First-principles data

H2O adsorbed on Ru(0001) precovered with 1.3 dmpd per nm², 1.59 nm² cell, dmpd: 2,4-dimethylpentadienyl by rev-vdW-DF2 (remark: this method missed its lab check on clean surfaces; the clean surface's cell may differ in width) → change in adsorption energy relative to the clean surface (positive = weaker binding) 0.09 eV
N2H4 on clean monoclinic HfO2(001), coverage 0.95 per nm², intact by r2SCAN+rVV10 (remark: the surface is metastable, as it has a lower form) → shortest N(adsorbate)-Hf(surface) bond length 2.34 Å, length of the shortest N-H···O H-bond, measured from the adsorbate H atom to the acceptor 2.10 Å, largest Δd(N-H) on adsorption 0.010 Å, largest change in N-N bond length on adsorption -0.004 Å
the second transition state in the aqueous cleavage of the Si-O bond of Si(OH)3-OH by H3PO4, 4 further explicit waters, etchant at 1 mol/L, associative path; at this point: H transfer by B3LYP-D4/C-PCM → Si–O_LG distance (LG: leaving group) 1.683 Å, magnitude of the unstable-mode frequency 500 cm^-1
reaction of Si(OH)3(Si(GeH3)3) with HF in water to yield SiF(OH)3 and SiH(GeH3)3, undissociated molecules at 1 mol/L in pure water, no explicit solvent by r2SCAN-D4/SMD//B3LYP-D4 (remark: checked against only a few measurements; the continuum hydrates HF too weakly) → ΔG_rxn at 25 °C -146.4 kJ/mol